DFT results

- La3SbP in Pnma: r²SCAN+rVV10 Fermi-level DOS including spin-orbit effects 0.51 per eV per atom
- BaNiSb in P2$_{1}$3, #198: r²SCAN+rVV10 Fermi-level DOS including spin-orbit effects 0.47 per eV per atom
- Ba2Au6ZnSn in C2/m: r2SCAN Fermi-level DOS including spin-orbit effects 0.31 per eV per atom
- CrAmS$_{3}$ in Pnma, #62: r2SCAN Fermi-level DOS including spin-orbit effects 0.87 per eV per atom
- Zr$_{6}$IrAl$_{2}$ in P$\bar{6}$2m, #189: r2SCAN Fermi-level DOS including spin-orbit effects 1.13 per eV per atom, E$_{coh}$ (SOC) 5.74 eV/atom
- CaRhPtAl5 in Imm2: r2SCAN Fermi-level DOS including spin-orbit effects 0.41 per eV per atom, E$_{coh}$ (SOC) 4.59 eV/atom
- Ir$_{4}$Zn$_{2}$InSn in P4/mmm, #123: r2SCAN Fermi-level DOS including spin-orbit effects 0.16 per eV per atom
- Pt$_{6}$Cu$_{2}$In in P4$_{2}$/mnm, #136: r2SCAN Fermi-level DOS including spin-orbit effects 0.51 per eV per atom
- HfZr$_{3}$Zn$_{4}$ in P4/mmm, #123: r2SCAN Fermi-level DOS including spin-orbit effects 0.17 per eV per atom, E$_{coh}$ (SOC) 3.89 eV/atom
- GeTe$_{2}$ (germanium ditelluride) in C2/c, #15: r²SCAN+rVV10 Fermi-level DOS including spin-orbit effects 0.09 per eV per atom
- Ag$_{6}$SnTe$_{4}$ in Fmm2, #42: r²SCAN+rVV10 Fermi-level DOS including spin-orbit effects 0.008 per eV per atom
- Ba$_{2}$Ir$_{4}$Sn$_{3}$Sb in P$\bar{4}$m2, #115: r2SCAN Fermi-level DOS including spin-orbit effects 0.51 per eV per atom